{"compound": "Pd4Ni", "system": "(001) film, about 9 Å thick ({100} on the underlying cubic axes), with Pt for the outermost Pd", "method": "PBEsol", "work function [eV]": 5.79}
{"compound": "RuCo₂Ni₂Al₅", "space_group": "Cm, monoclinic", "system": "(112̄0) slab, 4.1 Å film", "method": "MACE-MPA-0 (machine-learned potential)", "specific surface energy [J m-2]": 1.89}
{"compound": "Mn2ZnGa", "space_group": "Fm-3m", "method": "HSE06", "DOS within ~0.2 eV of EF [states/eV per atom]": 0.298, "spin polarisation of the electronic states near the Fermi level [%]": -39.21, "largest single-site spin moment (m_max) [Bohr magnetons]": 4.060}
{"compound": "BaCo₂N₂", "space_group": "I4/mcm, tetragonal", "system": "O(N) center, 1 in 12", "method": "r²SCAN", "DOS within ~0.4 eV of EF [states/eV per atom]": 0.335}
{"compound": "YCuP", "space_group": "P6̄m2, hexagonal", "method": "LDA", "remark": "doubtful: it includes the strain energy of another functional's geometry", "E_f [eV per atom]": -1.11}
{"compound": "Te₄O₆Cl₃F", "space_group": "P1, triclinic", "method": "HSE06+D3", "nearest-neighbor distance averaged over Cl atoms [angstrom]": 2.392}
{"compound": "LiMgPdSn", "space_group": "F4̄3m, cubic", "system": "In(Mg) center, 12.5% In", "method": "r²SCAN", "unit-cell edge length a [angstrom]": 6.474, "average nearest-neighbor distance at the 8-coordinate dopant site [angstrom]": 2.802, "change in cell volume per atom [%]": 0.794}
{"compound": "Rb₂PtTe₂", "space_group": "Immm, orthorhombic", "system": "(100) slab, 6.0 Å film", "method": "BEEF-vdW", "remark": "doubtful: it includes the strain energy of another functional's geometry", "specific surface energy [J m-2]": 0.58}
{"compound": "Cs₂NaCrF₆", "space_group": "Fm3̄m, cubic", "system": "v(Cs)× center, 40-atom cell", "method": "r²SCAN", "net spin magnetic moment per cell [Bohr magnetons]": 11, "largest single-site spin moment (m_max) [Bohr magnetons]": 2.358}
{"compound": "SrPtAuAl5", "space_group": "Imm2", "method": "PET-OMAD-S (machine-learned potential)", "G_Hill [GPa]": 46.43, "E_Hill [GPa]": 117.6, "ν_VRH": 0.267, "longitudinal wave velocity of the polycrystalline aggregate [km/s]": 4.661, "polycrystalline transverse sound velocity [km/s]": 2.629, "Debye characteristic temperature from elastic data [K]": 326.4}
{"compound": "YScCu₂Ga₂", "space_group": "P3̄m1, trigonal", "system": "(112̄0) slab, 8.5 Å film", "method": "r2SCAN+D3(BJ)-ATM", "DOS within ~0.2 eV of EF [states/eV per atom]": 0.599}
{"compound": "ZnGeS3", "space_group": "R-3", "method": "PET-MAD-S 1.6+D3(BJ) (machine-learned potential)", "E_f [eV per atom]": -0.53}
{"compound": "SrCu", "space_group": "Pnma", "system": "neutral Cu vacancy (site 1 of 2), 32-atom cell, Cu-rich", "method": "r²SCAN", "energy of formation [eV]": 0.38}
{"compound": "LaPd₄Ge₂", "space_group": "P4₂/mnm, tetragonal", "system": "(001) slab, 7.9 Å film", "method": "WC", "remark": "doubtful: it includes the strain energy of another functional's geometry", "specific surface energy [J m-2]": 1.62}
{"compound": "CrCo₂Ga", "space_group": "P4/mmm, tetragonal", "system": "Hᵢ× center, 32-atom cell", "method": "HSE06", "DOS within ~0.4 eV of EF [states/eV per atom]": 0.431}
{"compound": "Nb₃WAl₂C₂", "space_group": "P3m1, trigonal", "system": "P(C) center (next to 6 Nb), 1 in 8", "method": "HSE06", "substitution energy E_sub [eV]": 1.78}
{"compound": "Y₂Pd₂In", "space_group": "P4/mbm, tetragonal", "method": "HISS", "remark": "doubtful", "DOS within ~0.2 eV of EF [states/eV per atom]": 0.325}
{"compound": "Ti₂Ta", "space_group": "P6/mmm, hexagonal", "system": "(101̄1) slab, 6.8 Å film", "method": "PBEsol", "calculated band gap Eg [eV]": 0.00}
{"compound": "Mg2CdHgSe4", "space_group": "P3m1", "system": "(11-20) surface, 10.7 Å film", "method": "HSE06", "specific surface energy [J m-2]": 0.31}
{"compound": "MgZn2O3", "space_group": "Amm2", "system": "Fe substituting for Zn (site 3 of 4), 1 in 8", "method": "rVV10", "net spin magnetic moment per cell [Bohr magnetons]": 4.088, "largest single-site spin moment (m_max) [Bohr magnetons]": 3.364}
{"compound": "Hf₅Ti₂C₇", "space_group": "C2/m, monoclinic", "system": "v(Hf)× center (site 1 of 3), 42-atom cell, from the pure elements", "method": "HSE06", "remark": "doubtful: it includes the strain energy of another functional's geometry", "energy of formation [eV]": 10.68}
{"compound": "Y₅Ge₃O", "space_group": "P6₃/mcm, hexagonal", "system": "La(Y) center (8-fold site), 1 in 20", "method": "r2SCAN+SOC", "DOS within ~0.4 eV of EF [states/eV per atom]": 0.381}
{"compound": "BiSbSeTe₂", "space_group": "R3m, rhombohedral", "system": "ultrathin sheet, 2 layers", "method": "PBEsol+D3(BJ)", "remark": "doubtful", "IP [eV]": 5.02}
{"compound": "Ta₆CoSn₂", "space_group": "P31m, trigonal", "system": "Bi(Sn) center, 1 in 6", "method": "TASK", "DOS within ~0.4 eV of EF [states/eV per atom]": 0.521}